DFT results

* missing O atom near the interface of noncrystalline Al<sub>2</sub>O<sub>3</sub> with the β-Ga<sub>2</sub>O<sub>3</sub>(-201) surface, at a depth of 3.4 Å in amorphous Al<sub>2</sub>O<sub>3</sub> from interface 2, 3-fold coordinated by Al: HSE06 hybrid DFT (remark: one site in one model; one charge is only metastable; a nearby site is lower; a lower state of another sort isn't counted; a lower structure may be missing; this method missed its lab check; includes rebonding) vertical level above valence band of β-Ga2O3 (charge +1 to +2) 2.07 eV, relaxation energy after the vertical transition from charge +1 to +2 2.64 eV, mass-weighted structural difference between the equilibrium geometries in charge states +2 and +1 5.2 amu^½ Å